DFT results

ordered GaSb0.25As0.75 (P-43m, #215); DFT-PBE (remark: doubtful: it includes the strain energy of another functional's geometry); ΔE_mix vs. F-43m GaAs and F-43m GaSb: 22.01 meV/atom
Sn2SiGe3(100) surface (Imm2, #44), film thickness: 4.2 Å, termination: H; DFT-PBE; E_vac − E_VBM: 4.80 eV
bcc V; revPBE; density of states within about 0.4 eV of the Fermi energy: 1.631 states/eV per atom
Ga3PAs2 (P3m1), neutral Ga vacancy (site 6 of 6), 36-atom cell; MS2 (remark: doubtful); total spin moment per cell: 0.124 Bohr magnetons; largest on-site spin moment: 0.011 Bohr magnetons